Simulation summary

Within LDA+U, Ir substituting for Sn in rutile SnO2 [P42/mnm] (1 in 8) is found to have a calculated occupied-unoccupied gap of 0.000 eV. PtPd3Se8 [#12] was studied in r²SCAN+D3(BJ), where its calculated band gap equals 0.00 eV. Within DFT (LDA), Mg7Sb [#187] (remark: doubtful) is found to have a DOS within ~0.4 eV of E_F of 0.407 states/eV per atom. Within PET-OMAD-S (machine-learned potential), neutral C in an interstitial position (C(i)) in CaRu2P2 [#139] (25-atom supercell, referenced to the pure elements) is found to have an E_form of 1.96 eV. Within DFT (LDA), Hg on the Al site (Hg(Al)) in HfNb2Al2 [#127] (substitution level 1/12) is found to have a DOS within ~0.4 eV of E_F of 0.721 states/eV per atom. O substituting for S in CaAg2GaS4 [I-42m] (1 in 16) was studied in MACE-MPA-0 (machine-learned potential), where its energy of substitution equals -1.38 eV. Within DFT-HSE06, Cu on the Ir site (Cu(Ir)) in Ti4IrAu [#123] (substitution level 1/4) is found to have a DOS within ~0.4 eV of E_F of 0.369 states/eV per atom. Within DFT-PBEsol, Ru substituting for Mg in MgO2 [Pa-3] (1 in 8) is found to have a cell spin magnetic moment of 2 μ_B and a largest atomic spin magnetic moment of 0.882 μ_B. the ordered Ga0.2Al0.8Sb (100) surface [#119] (slab thickness = 6.5 Å) was studied in DFT-HSE06, where its mean nearest-neighbour (NN) spacing equals 2.660 angstrom, its vertical distance between the film's topmost and bottommost nuclei equals 4.877 angstrom and its shortest interatomic distance equals 2.647 angstrom. Co5Pd [P-3m1] was studied in HISS, where its calculated band gap equals 0.00 eV. Sb on the Se site (Sb(Se)) (site 2 of 3) in InGa3TeSe3 [#156] (substitution level 1/12) was studied in r²SCAN+D3(BJ), where its energy of substitution equals 1.67 eV. Within DFT-r2SCAN, the (10-10) surface of SrPd2Al [P63/mmc] (3.8 Å film) is found to have a calculated band gap of 0.00 eV.